(100)-oriented Ga4V2Zr surface (I4/mmm, tetragonal), terminated by 2 Ga, with ZrV2 beneath by r2SCAN => outer atoms move out from slab middle (Ga) -0.03 Å